crystal, space group, functional, mean nearest-neighbour (NN) distance of sulfur for a coordination number of 7 [Å], mean nearest-neighbour (NN) distance of selenium for a coordination number of 7 [Å]
La2Li6C2SeS, "Cm, #8", PBE, 2.535, 2.608